DFT results

According to transition-state theory on optB88-vdW//r2SCAN+rVV10 (no better than guessing on published processes), the initial uptake of TaCl5 after the inhibitor (dimethylamino)trimethylsilane (100 Pa; a full layer wherever it stays) on bare W(110) vs. amorphous Si3N4, NH2 and NH densities 4.3 and 4.3 nm⁻² (precursor pressure at the surface 10 Pa) (remark: r2SCAN+rVV10 missed its lab check on sticking probabilities; first steps on ideal surfaces, not a film's selectivity; one patch of a glass that a learned potential made; the slab has a lower form; this approach missed its lab check on selectivity; uptake on W(110) is rough) has a decadic logarithm of the uptake rate ratio r(W(110))/r(Si3N4) at 250 °C of -0.7, a decadic logarithm of the uptake rate ratio r(W(110))/r(Si3N4) at 400 °C of -1.5 and a decadic logarithm of the uptake rate ratio r(W(110))/r(Si3N4) at 550 °C of 0.1.